Simulation summary

scandium thiophosphate (P-1, #2), -2.25% equibiaxial strain in (001), other strain components zero; r2SCAN+D3(BJ); theoretical band gap: 2.03 eV
ordered MoS0.5Se1.5 (P3m1, #156), (0001) biaxial strain, ε = -1.5%; GW (G0W0@PBE); theoretical band gap: 1.26 eV